Calculated properties

1. SbInP2 (space group Cm): DFT (PBEsol) mean distance from the Sb site to its first shell of neighbours 2.629 Å
2. PbHgAuSb2 (space group #8): DFT (PBEsol) mean distance from the Sb site to its first shell of neighbours 2.837 Å